When electrons in MgAsS3 [C2/m] is calculated with r2SCAN + spin-orbit coupling, the Seebeck coefficient at 900 K (doping 1e+18 per cm³) is -710 μV/K, the Seebeck coefficient at 900 K (doping 1e+19 per cm³) is -512 μV/K, the Seebeck coefficient at 900 K (doping 1e+20 per cm³) is -316 μV/K and the Seebeck coefficient at 900 K (doping 1e+21 per cm³) is -138 μV/K. We ran r2SCAN meta-GGA on CaAl2O4 [P63] and found that its isochoric specific heat at 298 K is 0.757 J/(g K). When Ti2HfS6 [P-31m] is calculated with r2SCAN and r2SCAN+rVV10, the static dielectric constant is 67.4. When conduction-band electrons in ordered Mg0.5Zn0.5Se [P3m1] is calculated with HSE06 + spin-orbit coupling, the Seebeck coefficient at 900 K (doping 1e+18 per cm³) is -408 μV/K, the Seebeck coefficient at 900 K (doping 1e+19 per cm³) is -218 μV/K and the Seebeck coefficient at 900 K (doping 1e+20 per cm³) is -76 μV/K.